Simulation summary

Formula & Case & Method & Remark & Infrared intensity I_⊥ (per cell, field perpendicular to the surface plane) [km/mol] \\
\hline
α-cristobalite SiO2(101) slab bearing 4.9 single silanols (≡Si-OH) per square nanometer of surface & band of the symmetric Mo-Cl stretch of Cl bonded to Mo (one mode per cell) at the reacting site after the step O-H* + MoCl5 → O-MoCl4* + HCl, 1.6 nm² supercell & rev-vdW-DF2 & not checked against measurements; the product may have lower forms; less sure, as it couples to atoms that were held & 15 \\